Calculated properties

AgF (P63/mmc), +2.4% biaxial strain in the (0001) plane, other dimensions held | DFT (PBEsol) | DOS near EF (about ±0.2 eV): 0.382 states/eV per atom | ⟨vF⟩: 1.298 10⁵ m/s | strain energy: 6.403 meV/atom | mean biaxial stress (tension positive): 2.941 GPa
TaMoSe3Te (P3m1) | PBEsol+SOC | DOS near EF (about ±0.2 eV): 0.447 states/eV per atom
CaMg5P4 (P-3m1), +0.8% biaxial strain in the (0001) plane | DD-r2SCANH | calculated lowest direct bandgap: 3.155 eV
CdZn3SeTe3 (R3m) | DFT (PBEsol) | mean atomic volume: 28.0 Å³/atom
Zr6Mn2FeRh3 (Cmmm) | MACE-MPA-0 (machine-learned potential) | ΔEf: -0.49 eV/atom
Ba3BSbO3 (P63/mmc) | DFT (PBEsol) | calculated lowest direct bandgap: 1.687 eV
KLiTe (Pnma) | HSE06 hybrid DFT | ΔEf: -1.17 eV/atom
Hf4AgC2S (P-6m2) | HSE06 hybrid DFT | mean atomic volume: 15.9 Å³/atom
Ga2PSb (C2/m) | DFT (PBEsol) (remark: without LO-TO splitting) | maximum zone-center phonon frequency (no LO-TO splitting): 192 cm-1
Y2S2Te (Immm) | r2SCANh+SOC | mean atomic volume: 30.2 Å³/atom
CuInSSe (I212121), -1.5% uniaxial strain along [001] | r2SCAN+SOC | mean atomic volume: 22.7 Å³/atom
ZrIn2Ga (I4/mmm), at 0.5 GPa | r2SCAN-L | calculated Eg: 0.00 eV
YTaGe (P4/nmm) | r2SCAN+SOC | ΔEf: -0.68 eV/atom
Zr2Ta2CoIrSi4 (C222) | DFT (PBEsol) | ΔEf: -0.53 eV/atom
MnNbAl (P63/mmc) | HSE06 hybrid DFT | compression modulus: 114 GPa
TiCd2 (P6/mmm) | DFT-LDA | mean atomic volume: 18.0 Å³/atom
InHCl (I4/mmm) | DFT (PBEsol) | lowest zone-center optical phonon frequency (negative if imaginary): 32.93 cm-1 | mean clamped-ion dielectric constant: 4.401 | directionally averaged long-wavelength refractive index: 2.098
LaZnAl (Imm2) | HSE06 hybrid DFT | mean atomic volume: 23.3 Å³/atom
MgBeSe2 (I-42d) | DFT-LDA | mean atomic volume: 20.4 Å³/atom
SnPt2S2TeSe3 (Cm) | rVV10 | DOS near EF (about ±0.4 eV): 0.234 states/eV per atom | arithmetic mean of the Voigt and Reuss shear moduli: 25.89 GPa | Hill Young's modulus EH: 65.15 GPa | highest zone-center phonon frequency of the computed cell: 271.1 cm-1 | mixing energy relative to SnPt2S2Se4 and SnPt2S2Te4 in the C2/m structure: -6.030 meV/atom | Voigt-Reuss-Hill Poisson ratio ν_VRH: 0.258
AuAgCu2 (P4/mmm) | DFT (PBEsol) | mean atomic volume: 14.1 Å³/atom
PtNi2Ge3 (P4/mmm) | BEEF-vdW | DOS near EF (about ±0.2 eV): 0.558 states/eV per atom
Ga3Al3P4As2 (Pmm2) | AM05 | calculated Eg: 1.35 eV
In3BN4 (P-43m) | DFT (PBEsol) | mean atomic volume: 12.4 Å³/atom